Calculated properties

* SnPb4Se4Te (11-20) [R-3m], 6.5 Å thin film: HSE06 hybrid DFT electron affinity 3.9 eV
* NbTl2CsTe4 (001) [I-42m], 18.0 Å thin film: DFT-LDA electron affinity 3.9 eV
* scheelite lutetium orthoniobate (001), 5.4 Å thin film: r2SCAN meta-GGA electron affinity 3.0 eV
* Ba2TeH2 (100) [I4/mmm], 13.0 Å thin film: HISS+SOC electron affinity 1.7 eV
* Al2NP (11-20) [R3m], 6.9 Å thin film: HSE06 hybrid DFT electron affinity 3.5 eV
* HfMg2O4 (100) [C2/m], 21.1 Å thin film: r2SCAN+rVV10 electron affinity 2.2 eV
* TeSe5 [C2], (100) surface, 15.8 Å film: r2SCAN meta-GGA electron affinity 5.2 eV
* Ag2CaBa2S4 (010) [C2/m], 4.0 Å thin film: SOGGA electron affinity 2.0 eV